When an Au monomer on Ir(100) is calculated with r2SCAN+rVV10 (remark: this method missed its lab check on metal adatoms), the adsorption energy from the free atom (negative if bound) is -4.162 eV.